DFT results

## Li2MnTiO4 in Imma, ion: Li, by: vacancy, directions: 3
a learned potential (on structures that it relaxed and DFT didn't) results
3D percolation barrier for lithium vacancy hopping, computed with a machine-learning force field (MLFF): 0.20 eV